Calculated properties

With DFT (r2SCAN), we obtain for CaPdSi (P213) a n(Pd 4d) per atom summed over filled states of 9.4, an occupied Pd 4d band center relative to the Fermi level of -3.96 eV, a n(Si 3p) per atom summed over filled states of 3.3 and an occupied Si 3p band center relative to the Fermi level of -2.72 eV.
With DFT (r2SCAN), we obtain for Zn2Pd9Mo (P4/mmm, No. 123) a n(Mo 4d) per atom summed over filled states of 5.0, an occupied Mo 4d band center relative to the Fermi level of -3.12 eV, a n(Pd 4d) per atom summed over filled states of 9.3, an occupied Pd 4d band center relative to the Fermi level of -2.84 eV, a n(Zn 3d) per atom summed over filled states of 10 and an occupied Zn 3d band center relative to the Fermi level of -6.86 eV.
With DFT (r2SCAN), we obtain for TiPd2Si (Cmcm, No. 63) a n(Pd 4d) per atom summed over filled states of 9.2, an occupied Pd 4d band center relative to the Fermi level of -4.11 eV, a n(Ti 3d) per atom summed over filled states of 2.8, an occupied Ti 3d band center relative to the Fermi level of -1.96 eV, a n(Si 3p) per atom summed over filled states of 3.0 and an occupied Si 3p band center relative to the Fermi level of -4.25 eV.
Calculations on Rh6ZrY5 (Immm, No. 71) with DFT (r2SCAN) yield a n(Y 4d) per atom summed over filled states of 2.0, an occupied Y 4d band center relative to the Fermi level of -2.66 eV, a n(Zr 4d) per atom summed over filled states of 2.8, an occupied Zr 4d band center relative to the Fermi level of -2.88 eV, a n(Rh 4d) per atom summed over filled states of 8.4 and an occupied Rh 4d band center relative to the Fermi level of -2.64 eV.
With DFT (r2SCAN), we obtain for Al2O3 (Pnnm, No. 58) a n(Al 3p) per atom summed over filled states of 0.7, a barycentre of the filled part of the Al 3p band referenced to the valence band edge Ev of -4.06 eV, a n(O 2p) per atom summed over filled states of 5.2 and a barycentre of the filled part of the O 2p band referenced to the valence band edge Ev of -3.29 eV.
With r²SCAN+rVV10, we obtain for C11H8HgI3N3O (C2/m, No. 12) a n(N 2p) per atom summed over filled states of 3.4, a barycentre of the filled part of the N 2p band referenced to the valence band edge Ev of -5.13 eV, a n(H 1s) per atom summed over filled states of 0.6, a barycentre of the filled part of the H 1s band referenced to the valence band edge Ev of -6.26 eV, a n(I 5p) per atom summed over filled states of 5.3 and a barycentre of the filled part of the I 5p band referenced to the valence band edge Ev of -1.68 eV.
Calculations on Al2GaAuYb (I4mm, No. 107) with DFT (r2SCAN) yield a n(Yb 5d) per atom summed over filled states of 1.8, an occupied Yb 5d band center relative to the Fermi level of -3.50 eV, a n(Yb 4f) per atom summed over filled states of 13.7, an occupied Yb 4f band center relative to the Fermi level of -0.29 eV, a n(Au 5d) per atom summed over filled states of 9.5 and an occupied Au 5d band center relative to the Fermi level of -5.80 eV.
Calculations on Sn5Cu2La4 (C2/m, No. 12) with DFT (r2SCAN) yield a n(Sn 5s) per atom summed over filled states of 1.4, an occupied Sn 5s band center relative to the Fermi level of -7.47 eV, a n(Sn 5p) per atom summed over filled states of 2.8 and an occupied Sn 5p band center relative to the Fermi level of -2.39 eV.
With DFT (r2SCAN), we obtain for Zn4RuLa (Pmma, No. 51) a n(La 5d) per atom summed over filled states of 2.8, an occupied La 5d band center relative to the Fermi level of -2.29 eV, a n(La 4f) per atom summed over filled states of 0.3, an occupied La 4f band center relative to the Fermi level of -1.61 eV, a n(Ru 4d) per atom summed over filled states of 7.9 and an occupied Ru 4d band center relative to the Fermi level of -2.21 eV.
Calculations on AlZn4 (I4/m, No. 87) with DFT (r2SCAN) yield a n(Zn 3d) per atom summed over filled states of 10, an occupied Zn 3d band center relative to the Fermi level of -7.90 eV, a n(Al 3p) per atom summed over filled states of 3.4 and an occupied Al 3p band center relative to the Fermi level of -4.24 eV.
With DFT (r2SCAN), we obtain for CsHSeO4 (P21/c, No. 14) a n(Cs 5p) per atom summed over filled states of 6.0, a barycentre of the filled part of the Cs 5p band referenced to the valence band edge Ev of -5.21 eV, a n(H 1s) per atom summed over filled states of 0.4, a barycentre of the filled part of the H 1s band referenced to the valence band edge Ev of -6.92 eV, a n(Se 4p) per atom summed over filled states of 1.5 and a barycentre of the filled part of the Se 4p band referenced to the valence band edge Ev of -4.92 eV.
Calculations on In4Pt2La5 (Pbam, No. 55) with DFT (r2SCAN) yield a n(In 5s) per atom summed over filled states of 1.2, an occupied In 5s band center relative to the Fermi level of -5.43 eV, a n(In 5p) per atom summed over filled states of 2.0 and an occupied In 5p band center relative to the Fermi level of -1.70 eV.
Calculations on SnZrSc2 (P4/mmm, No. 123) with DFT (r2SCAN) yield a n(Sn 5p) per atom summed over filled states of 3.3 and an occupied Sn 5p band center relative to the Fermi level of -2.85 eV.
Calculations on C14 Ru2Lu with DFT (r2SCAN) yield a n(Lu 5d) per atom summed over filled states of 2.1, an occupied Lu 5d band center relative to the Fermi level of -2.47 eV, a n(Lu 4f) per atom summed over filled states of 14, an occupied Lu 4f band center relative to the Fermi level of -4.37 eV, a n(Ru 4d) per atom summed over filled states of 7.2 and an occupied Ru 4d band center relative to the Fermi level of -2.66 eV.
With DFT (r2SCAN), we obtain for Gd6UO12 (R-3) a n(Gd 5d) per atom summed over filled states of 1.2, a barycentre of the filled part of the Gd 5d band referenced to the valence band edge Ev of -2.28 eV, a n(Gd 4f) per atom summed over filled states of 7.1, a barycentre of the filled part of the Gd 4f band referenced to the valence band edge Ev of -2.08 eV, a n(U 6d) per atom summed over filled states of 1.7 and a barycentre of the filled part of the U 6d band referenced to the valence band edge Ev of -3.53 eV.
Calculations on Zn3As2O6 (Pbam, No. 55) with DFT (r2SCAN) yield a n(O 2p) per atom summed over filled states of 5.2 and a barycentre of the filled part of the O 2p band referenced to the valence band edge Ev of -3.36 eV.
With DFT (r2SCAN), we obtain for VNiRuGe (I-4m2) a n(V 3d) per atom summed over filled states of 3.9, an occupied V 3d band center relative to the Fermi level of -2.51 eV, a n(Ni 3d) per atom summed over filled states of 8.8, an occupied Ni 3d band center relative to the Fermi level of -2.53 eV, a n(Ru 4d) per atom summed over filled states of 7.5 and an occupied Ru 4d band center relative to the Fermi level of -3.19 eV.
Calculations on Ce3ONS2 (C2/m) with DFT (r2SCAN) yield a n(Ce 5d) per atom summed over filled states of 1.4, an occupied Ce 5d band center relative to the Fermi level of -4.17 eV, a n(Ce 4f) per atom summed over filled states of 1.2, an occupied Ce 4f band center relative to the Fermi level of -0.67 eV, a n(O 2p) per atom summed over filled states of 4.7 and an occupied O 2p band center relative to the Fermi level of -4.89 eV.
With DFT (r2SCAN), we obtain for PdRuLaGe2 (I-4m2, No. 119) a n(La 5d) per atom summed over filled states of 2.1, an occupied La 5d band center relative to the Fermi level of -2.73 eV, a n(La 4f) per atom summed over filled states of 0.2, an occupied La 4f band center relative to the Fermi level of -2.02 eV, a n(Ru 4d) per atom summed over filled states of 7.4 and an occupied Ru 4d band center relative to the Fermi level of -2.43 eV.
Calculations on SnIn2Se4 (C2/m, No. 12) with r²SCAN+rVV10 yield a n(In 5s) per atom summed over filled states of 1.0, an occupied In 5s band center relative to the Fermi level of -6.50 eV, a n(In 5p) per atom summed over filled states of 1.6, a n(Sn 5s) per atom summed over filled states of 1.9, an occupied Sn 5s band center relative to the Fermi level of -6.06 eV and a n(Sn 5p) per atom summed over filled states of 1.7.
With DFT (r2SCAN), we obtain for KH3P2O6 (P21/c, No. 14) a n(K 3p) per atom summed over filled states of 6.0, a barycentre of the filled part of the K 3p band referenced to the valence band edge Ev of -11.08 eV, a n(H 1s) per atom summed over filled states of 0.4, a barycentre of the filled part of the H 1s band referenced to the valence band edge Ev of -7.83 eV, a n(P 3p) per atom summed over filled states of 1.5 and a barycentre of the filled part of the P 3p band referenced to the valence band edge Ev of -5.34 eV.
With DFT (r2SCAN), we obtain for Ru7Ti4Ge6 (Im-3m, No. 229) a n(Ti 3d) per atom summed over filled states of 2.7, an occupied Ti 3d band center relative to the Fermi level of -2.19 eV, a n(Ru 4d) per atom summed over filled states of 7.4, an occupied Ru 4d band center relative to the Fermi level of -2.69 eV, a n(Ge 4s) per atom summed over filled states of 1.3 and an occupied Ge 4s band center relative to the Fermi level of -9.40 eV.
With r²SCAN+U, we obtain for NaCuPO4 (P212121) a n(Cu 3d) per atom summed over filled states of 9.2, a barycentre of the filled part of the Cu 3d band referenced to the valence band edge Ev of -3.23 eV, a n(P 3p) per atom summed over filled states of 1.1, a barycentre of the filled part of the P 3p band referenced to the valence band edge Ev of -5.19 eV, a n(O 2p) per atom summed over filled states of 5.1 and a barycentre of the filled part of the O 2p band referenced to the valence band edge Ev of -3.00 eV.
With DFT (r2SCAN), we obtain for In3CuY4 (P4/mmm, No. 123) a n(In 5p) per atom summed over filled states of 2.3 and an occupied In 5p band center relative to the Fermi level of -2.16 eV.
With DFT (r2SCAN), we obtain for Ca3GaN3 (P63/m) a n(Ga 4s) per atom summed over filled states of 0.9, a barycentre of the filled part of the Ga 4s band referenced to the valence band edge Ev of -7.25 eV, a n(Ga 4p) per atom summed over filled states of 1.5, a barycentre of the filled part of the Ga 4p band referenced to the valence band edge Ev of -3.57 eV, a n(N 2p) per atom summed over filled states of 4.6 and a barycentre of the filled part of the N 2p band referenced to the valence band edge Ev of -1.27 eV.
Calculations on YLa4C10 (Fmmm, No. 69) with DFT (r2SCAN) yield a n(C 2p) per atom summed over filled states of 3.0 and an occupied C 2p band center relative to the Fermi level of -4.57 eV.
Calculations on V3Ti3C (Fd-3m, No. 227) with DFT (r2SCAN) yield a n(Ti 3d) per atom summed over filled states of 2.9, an occupied Ti 3d band center relative to the Fermi level of -1.48 eV, a n(V 3d) per atom summed over filled states of 4.0, an occupied V 3d band center relative to the Fermi level of -1.30 eV, a n(C 2p) per atom summed over filled states of 3.4 and an occupied C 2p band center relative to the Fermi level of -3.17 eV.
With DFT (r2SCAN), we obtain for Al2V6Ti (C2/m, No. 12) a n(Ti 3d) per atom summed over filled states of 2.9, an occupied Ti 3d band center relative to the Fermi level of -1.58 eV, a n(V 3d) per atom summed over filled states of 4.0, an occupied V 3d band center relative to the Fermi level of -1.39 eV, a n(Al 3p) per atom summed over filled states of 2.6 and an occupied Al 3p band center relative to the Fermi level of -2.75 eV.
Calculations on KSc(SeO4)2 (C2/m) with DFT (r2SCAN) yield a n(K 3p) per atom summed over filled states of 6.0, a barycentre of the filled part of the K 3p band referenced to the valence band edge Ev of -10.46 eV, a n(Sc 3d) per atom summed over filled states of 1.1, a barycentre of the filled part of the Sc 3d band referenced to the valence band edge Ev of -3.10 eV, a n(Se 4p) per atom summed over filled states of 1.4 and a barycentre of the filled part of the Se 4p band referenced to the valence band edge Ev of -5.24 eV.
With r²SCAN+rVV10, we obtain for Sn2CuAg3Ra2S8 (P1, No. 1) a n(Ag 4d) per atom summed over filled states of 9.8, a barycentre of the filled part of the Ag 4d band referenced to the valence band edge Ev of -3.98 eV, a n(Cu 3d) per atom summed over filled states of 9.7, a barycentre of the filled part of the Cu 3d band referenced to the valence band edge Ev of -1.96 eV, a n(Sn 5s) per atom summed over filled states of 1.2 and a barycentre of the filled part of the Sn 5s band referenced to the valence band edge Ev of -9.40 eV.
Calculations on TcK2Br2F4 (C2/m, No. 12) with DFT (r2SCAN) yield a n(K 3p) per atom summed over filled states of 6.0, a barycentre of the filled part of the K 3p band referenced to the valence band edge Ev of -12.12 eV, a n(Tc 4d) per atom summed over filled states of 4.7, a barycentre of the filled part of the Tc 4d band referenced to the valence band edge Ev of -3.13 eV, a n(Br 4p) per atom summed over filled states of 5.5 and a barycentre of the filled part of the Br 4p band referenced to the valence band edge Ev of -1.83 eV.
Calculations on Cm5Nb2O12 (C2/m, No. 12) with DFT (r2SCAN) yield a n(O 2p) per atom summed over filled states of 4.8 and a barycentre of the filled part of the O 2p band referenced to the valence band edge Ev of -4.36 eV.